Calculated properties

cubic Laves phase Ir2U
functional: DFT (PBE)
density: 19.39 g/cm3
energy above the convex hull of competing phases: 42 meV per atom
atomisation energy per atom: 7.54 eV per atom
electronic DOS g(EF): 1.52 per eV per atom
measured: density 19.62 g/cm³ (MgCu2 type (C15), 293 K, X-ray powder diffraction)